DFT results

Formula & System & Method & Remark & Desorption energy of the volatile etch product [eV] \\
\hline
ZrF$_4$ (β polymorph), (100) surface & reaction Zr(CH3)* + 3 F* → Zr vacancy + ZrF3(CH3)(g) at a top Zr atom (originally bonded to 6 F), 1.54 nm² supercell & ωB97M-V//r²SCAN+rVV10 & not checked against measurements & 3.46 \\